First-principles data

With r2SCAN+rVV10, we obtain for a 2-atom Rh cluster on a free monolayer of MoS2, with one top S in 16 missing (lowest flat-lying form) a shortest Rh-Rh distance within the cluster of 2.35 Å, a shortest distance to a surface S atom of 2.34 Å, a net Bader charge on the cluster of 0.09 e, a net Hirshfeld spin moment on the cluster of 1.5 μB and an adhesion energy against the free cluster frozen in this shape (positive if bound) of 5.88 eV.
With r2SCAN+rVV10, we obtain for 3-atom rhodium cluster on the (0001) surface of ruthenium (most stable of the structures adsorbed flat) a shortest Rh-Rh distance within the cluster of 2.61 Å, a shortest distance to a surface Ru atom of 2.51 Å, a net Bader charge on the cluster of -0.34 e, a net Hirshfeld spin moment on the cluster of 2.1 μB and an adhesion energy against the free cluster frozen in this shape (positive if bound) of 10.42 eV.
Calculations on Rh_5 on clean GaN(10-10) (most stable of the structures adsorbed flat) with r2SCAN+rVV10 yield a shortest Rh-Rh distance within the cluster of 2.33 Å, a shortest distance to a surface N atom of 1.96 Å, a net Bader charge on the cluster of 0.12 e, a net Hirshfeld spin moment on the cluster of 2.8 μB and an adhesion energy against the free cluster frozen in this shape (positive if bound) of 11.86 eV.
With r2SCAN+rVV10, we obtain for a 2-atom Rh cluster on α-cristobalite SiO2(101) with 2.4 OSiMe3 and 2.4 OH per nm² (lowest flat-lying form) (remark: may include a change of the surface itself; an atom lies within the surface; the flat form isn't level) a shortest Rh-Rh distance within the cluster of 2.52 Å, a shortest distance to a surface H atom of 1.66 Å, a net Bader charge on the cluster of 0.16 e, a net Hirshfeld spin moment on the cluster of 0.0 μB and an adhesion energy against the free cluster frozen in this shape (positive if bound) of 2.26 eV.
Calculations on 2-atom rhodium cluster on the (111) surface of iridium (most stable of the structures adsorbed flat) with r2SCAN+rVV10 yield a shortest Rh-Rh distance within the cluster of 2.53 Å, a shortest distance to a surface Ir atom of 2.47 Å, a net Bader charge on the cluster of 0.16 e, a net Hirshfeld spin moment on the cluster of 1.8 μB and an adhesion energy against the free cluster frozen in this shape (positive if bound) of 7.40 eV.
Calculations on Rh_3 on clean RuO2(110) (most stable of the structures adsorbed flat) with PBEsol (remark: the slab's magnetism may be an artefact; its magnetic state differs between methods) yield a shortest Rh-Rh distance within the cluster of 2.40 Å, a shortest distance to a surface O atom of 1.94 Å, a net Bader charge on the cluster of 1.04 e, a net Hirshfeld spin moment on the cluster of 0.1 μB and an adhesion energy against the free cluster frozen in this shape (positive if bound) of 7.05 eV.
Calculations on 6-atom rhodium cluster on the (110) surface of tantalum (energetically best mounded or standing shape) with r2SCAN+rVV10 yield a shortest Rh-Rh distance within the cluster of 2.53 Å, a shortest distance to a surface Ta atom of 2.45 Å, a net Bader charge on the cluster of -3.98 e, a net Hirshfeld spin moment on the cluster of 0.0 μB and an adhesion energy against the free cluster frozen in this shape (positive if bound) of 23.98 eV.
Calculations on a supported Rh_6 cluster on a single layer of MoTe2 (most stable of the structures adsorbed flat) with r2SCAN+rVV10 (remark: the flat form isn't level) yield a shortest Rh-Rh distance within the cluster of 2.50 Å, a shortest distance to a surface Te atom of 2.44 Å, a net Bader charge on the cluster of -1.10 e, a net Hirshfeld spin moment on the cluster of 3.3 μB and an adhesion energy against the free cluster frozen in this shape (positive if bound) of 9.80 eV.